Crystal & Space group & Method & Mixing energy relative to CdSe and CdS in the F-43m structure [meV atom⁻¹] \\
\hline
Cd4S3Se & P-43m & DFT (r2SCAN) & 4.351 \\